Simulation summary

formula, space group, theory, result
BiCoRuO₆, "P312, trigonal", r2SCAN+U, magnetisation μ0M 0.23 T; degree of spin polarisation at the Fermi energy 85 %
cubic GdCu₅, -, r2SCAN, "mean ε2 over 800–2500 nm (interband only, no Drude term) 39"
cobalt indate, "Fd-3m, cubic", HSE06, calculated energy band gap 2.4 eV
double perovskite LiSr₂ReO₆, "I4/m, tetragonal", r2SCAN, Bader partial charge averaged over Li sites 0.91 e; Bader partial charge averaged over Sr sites 1.65 e; Bader partial charge averaged over Re sites 3.09 e; Bader partial charge averaged over O sites -1.22 e
Y₄PtIn, "F-43m, cubic", r2SCAN, "unscreened plasma energy of the conduction electrons 1.46 eV; position of the lowest plasmon resonance 12.49 eV; solar absorptivity of the opaque material 45 %; luminous transmittance of a 10 nm thick film 22 %; mean ε2 over 800–2500 nm (interband only, no Drude term) 33"
LiCa₂RuO₆, "P2₁/c, monoclinic", r2SCAN, ρλ figure of merit along the worst transport axis 52.2 ×10⁻¹⁶ Ω m²; charge-current spin polarization Pj 100 %
Pt9CuSb2, P4/mmm, r2SCAN, unscreened plasma energy of the conduction electrons 2.47 eV; lowest of the three principal unscreened plasma energies 2.17 eV; position of the lowest plasmon resonance 19.83 eV; solar absorptivity of the opaque material 38 %; luminous transmittance of a 10 nm thick film 13 %; width of the photon-energy range with hyperbolic dispersion 0.00 eV
InHfF₅, "Immm, orthorhombic", r2SCAN+rVV10, shortest Hf–F bond length 1.97 Å; shortest In–F bond length 3.03 Å